First-principles data

calcite-type nickel carbonate, NSP calculation / PBE / E − E(FM start): 760.2 meV per Ni atom
Ag₃CdNiSe₄ [P4̄3m, no. 215], NSP calculation / LAK (remark: doubtful) / E − E(FM start): 286.6 meV per Ni atom
wolframite nickel tungstate, AFM stacking of FM (100) layers / BLYP (remark: doubtful: it includes the strain energy of another functional's geometry) / E − E(FM start): -29.81 meV per Ni atom